Computed values

Ti(C6H4O2)2(OH)(H2O)⁻ (aq), distorted octahedral, singlet, ligand bound by 4 phenolic O; ligand, in any protonation state: catecholate; ωB97M-V/SMD//B3LYP-D4 with no outer waters; lowest Wiberg bond order from Ti to the ligand's phenolic O 0.59; highest Wiberg bond order from Ti to the ligand's phenolic O 0.71; WBI(Ti–OH) 0.89; WBI(Ti–OH₂) 0.30